CrRb₂Cl₂Br₂ (space group I4/mmm) by PBEsol -> formation enthalpy -1.51 eV per atom
InSc₃O₆ (space group R3) by TM (remark: doubtful: it includes the strain energy of another functional's geometry) -> formation enthalpy -3.13 eV per atom
Zn₂Hg₃Te₅ (space group Cm) by PBEsol -> formation enthalpy -0.24 eV per atom
W₂MoBaSe₃ (space group P2₁/m) by PBEsol -> formation enthalpy -0.71 eV per atom
Cu₂BeGeS₄ (space group I4̄) by MS2 (remark: doubtful: it includes the strain energy of another functional's geometry) -> formation enthalpy -0.53 eV per atom
La2NiGa4Ge2 (space group I4/mmm) by MACE-MPA-0 (machine-learned potential) -> formation enthalpy -0.58 eV per atom
KBrCl₆ (space group C2/m) by LAK (remark: doubtful: it includes the strain energy of another functional's geometry) -> formation enthalpy -0.71 eV per atom
SrNaSb (space group P6₃/mmc) by HSE06 -> formation enthalpy -0.87 eV per atom
Fe₅Co₃ (space group Pmm2) by HSE06 -> formation enthalpy -0.06 eV per atom
Ga₂NbZr₃C₂ (space group P6̄m2) by OFR2 (remark: doubtful: it includes the strain energy of another functional's geometry) -> formation enthalpy -0.78 eV per atom
NiPt₂Fe (space group Pmmm) by rVV10 -> formation enthalpy -0.15 eV per atom
Al₄Cu₂MoNb (space group C2) by r²SCAN -> formation enthalpy -0.19 eV per atom